First-principles data

According to ωB97M-V/C-PCM//B3LYP-D4, the aqueous cleavage of the B-N bond of B(OH)2-NHB(NH2)2 (a cluster model of boron nitride) by OH⁻ (3 further explicit waters, etchant at 1 mol/L, associative path) (remark: this method missed its lab check) has a ΔG of the product complex vs. separated reactants (25 °C) of -17.1 kJ mol⁻¹.

According to r2SCAN with HSE06 band edges, interstitial Ti in YAG (Y3Al5O12) (Ia-3d) (remark: a lower state may be missing; a further charge may be stable) has a highest stable charge q of 4 e and a lowest stable charge state of 0.00 e.

At the r2SCAN+rVV10 level, the reaction CH3O3S* + H2 → MeSO3H + H* at a full inhibitor layer of methanesulfonic acid (bound by MeSO3H + NH2* → CH3SO3* + NH3; 3.4 per nm²) on amorphous Si3N4 with surface densities of 4.3 NH2 and 4.3 NH per nm² (1.16 nm² cell) (remark: one patch of a glass that a learned potential made; the slab has a lower form) shows a Bader atomic charge of the Si atom taking part in the reaction, at the transition state of 3.18 e.

At the RPBE level, S substituting for Ti at the coincidence interface of C54 TiSi2(001) with bcc Ta(110) (one solute atom per 1.18 nm², matched at 6:15 surface cells, rotated by 10.7°, Ta strained by 1.6% and 0.2%, with a the shortest axis and c the longest) (remark: the same calculation in r2SCAN missed its lab check; an idealized interface, with no sites tried inside the Ta; the conductor would break within itself first) shows a solute-induced change in the work of separation per solute atom in the Rice-Wang model, solute on the TiSi2 side after fracture (negative = embrittling) of -1.42 eV.

According to PBEsol on r2SCAN geometries, an interstitial Li atom in tungsten disilicide (I4/mmm) (remark: not checked against measurements; may not be converged with the cell's size) has a heat of solution of Li from bulk lithium of 3.52 eV.

According to B3LYP-D4/C-PCM, the fourth transition state in the aqueous cleavage of the Si-Si bond of SiH3-SiH3 (a cluster model of silicon) by F⁻ (3 further explicit waters, etchant at 1 mol/L, associative path; at this point: H transfer) has a Si(central)–Si(leaving) bond length of 4.245 Å and an unsigned wavenumber of the imaginary mode of 1104 cm⁻¹.

At the HSE06-D3(BJ)//r2SCAN+rVV10 level, the reaction Hf* + 4 F* + 2 NH3(g) → Hf vacancy + HfF4(NH3)2(g) at a top Hf atom (originally bonded to 6 F) on HfF4(100) (1.52 nm² cell) (remark: not checked against measurements) shows a ΔE_rxn per atom removed (overall reaction) of 1.33 eV.

At the r2SCAN+rVV10 level, wurtzite GaN co-doped with Sr (12.5% of cation sites) and Ti (12.5% of cation sites) (stress-free, one quasi-random Ga36Sr6Ti6N48 cell) shows a volume per cation site of 24.79 Å^3, a ratio of lattice constants c/a of 1.601 and an average internal structural parameter u of 0.3812.